Computed values

the gas-phase dissociative electron attachment e⁻ + GeHMe3 → GeHMe2⁻ + CH3 / PBE0-D3(BJ)//ωB97X-D3(BJ) (remark: not checked against measurements) / Eth (thermochemical, 0 K): 2.14 eV
Mo(110) (clean surface), diethyl sulfide adsorbed, 1.12 nm² cell, gas at 10 Pa / transition-state theory on r²SCAN+rVV10 / log10 θeq of the intact molecule at 250 °C, neglecting reactions: 0.0
atomic Cl adsorbed on Ge(100)-(2×1), with one SH and one H on each dimer, and every SH on the same side of the row, coverage 0.78 per nm² / r²SCAN+rVV10 (remark: a self-trapped state could be lower; the gap nearly closes, so it's sensitive to the cell and method) / shortest Cl(adsorbate)-Ge(surface) bond length: 2.87 Å / shortest H···Cl hydrogen-bond distance (surface S-H donor): 2.30 Å
In-Ga-Zn oxide (amorphous, 4:2:3 metal atomic ratio), In atom (bonded to 5 O; 3.81 Å from the defect) at an O vacancy (charge 0; the missing O was bonded to 3 In and 1 Zn; nearest metals In at 1.8 Å, Zn at 1.8 Å, In at 2.5 Å, In at 3.1 Å and Zn at 3.6 Å) / HSE06 on r²SCAN geometries (remark: such values missed their lab check, which had only other elements; a learned potential made the glass) / quadrupole coupling constant C_Q of ¹¹⁵In: 285 MHz
underdense amorphous InGaZnO4 of density 5.53 g/cm³, O atom (bonded to 2 Ga and 1 Zn; 3.22 Å from the defect) at interstitial H (charge -1; as H on metal; nearest metals In at 1.8 Å, In at 2.3 Å, Ga at 3.2 Å, Zn at 3.5 Å and Ga at 3.5 Å) / LAK on r²SCAN geometries (remark: such values missed their lab check; a learned potential made the glass; usually not the lowest form at this charge) / ¹⁷O quadrupole coupling constant (C_Q): 4.89 MHz
wurtzite GaN with 16.7% La on the cation sublattice, (0001) film at 0% biaxial strain, one quasi-random Ga40La8N48 cell / DFT (r2SCAN) (remark: not checked against measurements) / static relative permittivity εr normal to c at constant strain: 12.82 / εzz (static, z ∥ c) at constant strain: 14.58
[Ag(SO4)(H2O)3]⁻(aq), tetrahedral, singlet, ligand bound by 1 sulfuryl O; ligand, in any protonation state: sulfate / ωB97M-V/SMD//B3LYP-D4 with 12 explicit outer waters / total IAO charge on the outer water molecules: -0.08 e
amorphous In-Ga-Zn oxide (In:Ga:Zn = 3:2:1), O atom (neighbours Ga at 1.83 Å (which has 4 O), In at 2.12 Å (4 O), In at 2.18 Å (6 O); 4.22 Å from the defect) at an O vacancy holding one H (charge 0; as H on metal; the missing O was bonded to 1 In, 1 Ga and 1 Zn; nearest metals Zn at 1.9 Å, Ga at 1.9 Å, In at 2.2 Å, Ga at 3.3 Å and Ga at 3.8 Å) / DFT (r2SCAN) (remark: a learned potential made the glass; this form is never the stable one in HSE06) / s-projected atomic spin population (PAW sphere): 0.009 electrons / spin-up minus spin-down p occupancy of the atom's PAW sphere: 0.075 electrons